Simulation summary

* Sc2SnN (11-20) surface (space group P6_3/mmc, no. 194), 4.9 Å film: hybrid DFT (HSE06) computed band gap 0.00 eV
* Ti5Al11 (space group P4mm, no. 99), neutral Ti antisite on the Al site (TiAl) (site 1 of 7), 32-atom cell: DFT (r2SCAN) mean outward shift of the defect site's first shell of neighbours -0.002 Å, largest shift of a host atom 0.031 Å
* Cu2AlTeSe2 (100) surface (space group Cmc2_1, no. 36), 11.8 Å film: vdW-DF2 work function 5.54 eV
* InGaAl3P5 (space group Cm, no. 8), neutral In self-interstitial (In_i), 30-atom cell, from the pure elements: mBEEF (remark: doubtful: it includes the strain energy of another functional's geometry) formation energy 5.12 eV
* Al2AsSb (space group Pm, no. 6), Zn substituting for Al (ZnAl) (site 1 of 6), 1 in 12: DFT (r2SCAN) computed widest gap near the Fermi level 0.831 eV, computed gap between filled and empty levels 0.000 eV
* InGa2AlP4 (space group P3m1), (11-20) surface, 9.8 Å film: HLE17 electron affinity 4.53 eV
* CaAl2As2 (space group R-3m, no. 166), neutral missing Ca atom (VCa), 65-atom cell, from the pure elements: DFT (r2SCAN) (remark: doubtful) formation energy 3.30 eV
* CoNi3 (11-20) surface (space group P-6m2, no. 187), 4.9 Å film: HSEsol (remark: doubtful: the cells may be in different spin or electronic states, so their differences needn't come from the stated change) net magnetic moment 1.14 μB/atom